First-principles data

rhombohedral Al₃InN₄ [R3m]
functional: DFT-LDA
calculated band gap: 1.3 eV

tetragonal ZnHf₈ [I4/mmm], at 3 GPa
functional: GGA-PBEsol
calculated band gap: 0.0 eV